TASK gives Cl (Cmce, orthorhombic) (pressurized to 3 GPa) a calculated band gap of 3.26 eV. RS-DDH+SOC gives AgNCO (P2_1/m, monoclinic) a calculated band gap of 5.52 eV. DFT-HSE06 gives HfNbW2Si2 (Amm2, orthorhombic) a calculated band gap of 0.00 eV. HSE12 gives SrBF5 (Pmn21) a calculated band gap of 10.69 eV. rev-vdW-DF2 predicts that TiPbC2 (P3m1) has a calculated band gap of 0.00 eV. rev-vdW-DF2 predicts that NbW2B6 (R-3m, rhombohedral) has a calculated band gap of 0.00 eV. GW (G0W0 from r2SCAN) predicts that Mg3HgS2Se2 (R3m) (on the lattice of Cd3HgS2Se2) has a calculated band gap of 2.10 eV. DD-PBE0 gives Sc2BiSbSe6 (Cm, monoclinic) (under +4.5% shear between [001] and [010]) (remark: doubtful: the k-points may have missed a band edge, or a crossing of bands) a calculated band gap of 1.34 eV. DFT-HSE06 gives Rb2SnH5F (I4mm) (+1.5% uniaxial strain along [100]) a calculated band gap of 2.98 eV. DFT-HSE06 predicts that Cd3WN4 (I-42m, tetragonal) has a calculated band gap of 2.11 eV. DFT-PBEsol predicts that Pb5Si4C3 (Pm, monoclinic) has a calculated band gap of 0.00 eV. DD-r2SCANH predicts that Lu8O8H7F (R3m, rhombohedral) (pressurized to 5 GPa) has a calculated band gap of 5.18 eV. r2SCANh predicts that Y3ScBi4O12 (Pm) has a calculated band gap of 3.38 eV. MS-B86bl predicts that Ru5Ni3 (Im-3m, cubic) has a calculated band gap of 0.00 eV. DFT-r2SCAN predicts that SrMg2Hg6 (Immm) (+3.6% biaxial strain in the (001) plane, other dimensions held) has a calculated band gap of 0.00 eV. DFT-PBEsol gives SrAg6As2 (P4/mmm, tetragonal) (pressurized to 12 GPa) a calculated band gap of 0.00 eV. rev-vdW-DF2 predicts that InGa7Te3Se5 (P3m1) (+3% biaxial strain in the (0001) plane) has a calculated band gap of 0.00 eV. GW (G0W0 from PBEsol) gives α-Li3Sb (+3.6% (0001) biaxial strain, out-of-plane dimension fixed) a calculated band gap of 1.24 eV. Measurements on Li3Sb (hexagonal, P63/mmc) find a band gap of 1.0 eV (n-type). CAM-B3LYP gives alpha-NbO2 a calculated band gap of 4.45 eV. In experiments on it, the band gap is 0.88 eV. r2SCAN+rVV10 gives an isolated sheet of VCl3 (remark: doubtful: the cells may be in different spin or electronic states, so their differences needn't come from the stated change) a calculated band gap of 0.53 eV. DFT-PBEsol gives Cs2AgAuS2 (P-6m2, hexagonal) (P-6m2 site ordering, fraction of unlike pairs = 50%) a calculated band gap of 0.00 eV. DFT-r2SCAN predicts that RbKSrCr2O8 (R3m, rhombohedral) (under biaxial strain of +4.5% in the (0001) plane) has a calculated band gap of 3.20 eV. PBEsol+D3(BJ) gives PbSiN2 (I-42d, tetragonal) (same cell size and shape as CaSiN2) a calculated band gap of 0.49 eV. r2SCAN+rVV10 gives Ta3VCo2 (Fmm2) a calculated band gap of 0.00 eV. DFT-r2SCAN predicts that CdHfF6 (R-3, rhombohedral) (remark: doubtful: it relaxed to a cell whose proportions differ from the given one's by over 8%) has a calculated band gap of 6.51 eV. DFT (LDA) gives C3HClTe3 (P21/c) (at 4 GPa) a calculated band gap of 0.60 eV. vdW-DF2 gives PtCo2 (Fd-3m) (spins up-up-down-down) a calculated band gap of 0.00 eV. MGGAC gives GeSc4Se7 (P-3m1) (+2.25% uniaxial strain along [11-20]) a calculated band gap of 1.50 eV. HSE06+D3(BJ) gives C4H6Se4 (P2_1/c, monoclinic) (same cell size and shape as C4H6S4) a calculated band gap of 0.91 eV. TPSS predicts that RuNiCu (Imm2, orthorhombic) (uniaxial ε_[010] = +2.4%, ε⊥ = 0) has a calculated band gap of 0.00 eV. rev-vdW-DF2 gives CrSiSe3 (R-3, rhombohedral) a calculated band gap of 0.69 eV. DFT-HSE06 predicts that Ta2IrCo3Ni2 (Cmmm, orthorhombic) has a calculated band gap of 0.00 eV.